The (100) surface of Rb2NiCl5 (I4mm) (10.5 Å film) was studied in r²SCAN+rVV10, where its maximum local spin moment equals 0.882 Bohr magnetons.
Within hybrid DFT (HSE06), the (010) surface of Ba2SrAg (Pnma) (16.6 Å film) is found to have a density of electronic states g(E) within roughly 0.2 eV on either side of the Fermi level of 1.135 states/eV per atom.
Zr at the Zn position (Zr_Zn) in chalcopyrite-type zinc tin phosphide (sublattice concentration 1/10) was studied in HISS, where its theoretical maximum gap around the Fermi energy equals 1.100 eV, its theoretical energy of the lowest unoccupied state relative to the highest occupied state equals 0.789 eV, its M_tot per cell equals 2 Bohr magnetons and its maximum local spin moment equals 0.850 Bohr magnetons. Experimentally, ZnSnP2 (chalcopyrite, I-42d) has a band gap of 1.45 eV (300 K, direct, undoped).
MoRu4Al3 (I4/mmm) was studied in v2-sregTM, where its density of electronic states g(E) within roughly 0.4 eV on either side of the Fermi level equals 0.460 states/eV per atom.
Within DFT (r2SCAN), a film, in (10-10) orientation, of AgSnY (≈8 Å thick, Ag → Zn substitution at the outermost Ag sites) is found to have a vacuum work function of 4.69 eV.
Within BEEF-vdW, La3PAs2 (Immm) is found to have a density of electronic states g(E) within roughly 0.2 eV on either side of the Fermi level of 0.059 states/eV per atom.
Within DFT (PBEsol), the (001) surface plane of P2Sr (P2_1/c, monoclinic) (t_film = 8.9 Å) (remark: doubtful: the cells may differ in a second way, such as a distortion that only some of them made, so their differences needn't come from the stated change) is found to have a surface energy of 0.72 J/m².
Cu3FS3Te (R3m, rhombohedral) was studied in DFT (r2SCAN), where its theoretical maximum gap around the Fermi energy equals 0.590 eV and its theoretical energy of the lowest unoccupied state relative to the highest occupied state equals 0.590 eV.
A sheet of La2SeSTe4 (Amm2) (2 layers) was studied in optB88-vdW (remark: doubtful: the differences between the cells may be largely numerical noise or rounding), where its vacuum work function equals 5.17 eV.
Within DFT (r2SCAN), a film, in (10-10) orientation, of AlCaPt (thickness ≈ 12 Å, indices referred to the ordered cell, Mg substituted for the outermost Ca) (remark: doubtful) is found to have a density of electronic states g(E) within roughly 0.2 eV on either side of the Fermi level of 0.402 states/eV per atom.
Within hybrid DFT (HSE06), Co at the Ti position (Co_Ti) in titanium dioxide-II (sublattice concentration 1/8) is found to have an a-axis length of 4.518 angstrom, a cell parameter along the b axis of 5.497 angstrom, a lattice parameter c of 4.873 angstrom, an average bond length at the dopant site (6 nearest neighbors) of 1.958 angstrom and a per-atom volume change ΔV/V_0 of -0.223 %.
Neutral C in an interstitial position (C_i) in AuIn6Pd5 (P2/m, monoclinic) (24-atom simulation cell) was studied in DFT (LDA), where its density of electronic states g(E) within roughly 0.4 eV on either side of the Fermi level equals 0.298 states/eV per atom.
BaTeS3 (Pnma) was studied in r²SCAN+SOC (remark: doubtful: it includes the strain energy of another functional's geometry), where its enthalpy of formation equals -1.09 eV per atom.
BaIrP (P213) was studied in hybrid DFT (HSE06), where its density of electronic states g(E) within roughly 0.4 eV on either side of the Fermi level equals 0.245 states/eV per atom.
The (110) surface plane of FePdZr2 (P4/mmm, tetragonal) (t_film = 6.8 Å) was studied in DFT (r2SCAN), where its average nearest-neighbour interatomic distance equals 2.722 angstrom, its separation of the film's two opposite outermost atomic planes equals 4.665 angstrom and its closest atom–atom distance equals 2.593 angstrom.
Within hybrid DFT (HSE06), N at the O position (N_O) in Br4FrNbO (C2, monoclinic) (sublattice concentration 1/5) (remark: doubtful: it relaxed to a cell whose proportions differ from the given one's by over 8%) is found to have a theoretical maximum gap around the Fermi energy of 1.607 eV, a theoretical energy of the lowest unoccupied state relative to the highest occupied state of 1.384 eV, a M_tot per cell of 1 Bohr magnetons and a maximum local spin moment of 0.517 Bohr magnetons.
Within DFT (PBEsol), AsS5Sc6 (C2/m, monoclinic) is found to have a volume per atom of 17.5 Å³ per atom.
Ge7SbSSe6Te (P1) (middle pair) was studied in hybrid DFT (HSE06), where its theoretical maximum gap around the Fermi energy equals 0.571 eV and its theoretical energy of the lowest unoccupied state relative to the highest occupied state equals 0.271 eV.
Neutral antisite Ru on the Ta sublattice (Ru_Ta) in Ni4RuTa (F-43m, cubic) (24-site supercell, all Δμ = 0 relative to the elemental phases) was studied in DFT (PBEsol), where its E_f equals 2.06 eV.
Within CAM-B3LYP, LaF3 (P63/m) is found to have a theoretical maximum gap around the Fermi energy of 13.03 eV and a theoretical energy of the lowest unoccupied state relative to the highest occupied state of 13.03 eV. In experiments on LaF3 (P-3c1), the band gap is 9.7 eV.
Within PET-OMAD-S (machine-learned potential), Cu4PtTa (F-43m, cubic) is found to have a Hill shear modulus of 93.95 GPa, an E_Hill of 244.6 GPa, an elastic constant C11 of 320.7 GPa, an elastic constant C12 of 147.7 GPa, an elastic constant C44 of 99.28 GPa and a Poisson's ratio ν_H in the Hill approximation of 0.301.
The (010) surface plane of HgPb2S5Sn2 (Cm, monoclinic) (t_film = 8.3 Å) was studied in r²SCAN+SOC (remark: doubtful: it includes the strain energy of another functional's geometry), where its surface energy equals 0.15 J/m².
Within WC, a neutral Li-site vacancy (V_Li) in LiLuS2 (R-3m, rhombohedral) (28-site supercell, all Δμ = 0 relative to the elemental phases) (remark: doubtful: it includes the strain energy of another functional's geometry) is found to have an E_f of 3.57 eV.
Within DFT (PBEsol), Zr8MoWGe6 (I-42m) is found to have a density of electronic states g(E) within roughly 0.4 eV on either side of the Fermi level of 0.610 states/eV per atom, a Hill shear modulus of 78.19 GPa, an E_Hill of 200.7 GPa, an ω_max(Γ) of the simulation cell of 272.0 cm-1, an alloy formation enthalpy from the I4/mcm parent compounds Zr4MoGe3 and Zr4WGe3 of -0.123 meV/atom and a Poisson's ratio ν_H in the Hill approximation of 0.283.